{"compound": "bare Cu(111) versus amorphous HfO2 with 6.7 OH per nm²", "system": "initial uptake of (cyclopentadienyl)trimethoxohafnium with no inhibitor, precursor at 10 Pa", "method": "transition-state theory on optB88-vdW//r2SCAN+rVV10 (no better than guessing on published processes)", "remark": "r2SCAN+rVV10 missed its lab check on sticking probabilities; first steps on ideal surfaces, not a film's selectivity; one patch of a glass that a learned potential made; this approach missed its lab check on selectivity; uptake on HfO2 may be too high", "log10 of the Cu(111)/HfO2 uptake rate ratio at 250 °C": -6.0}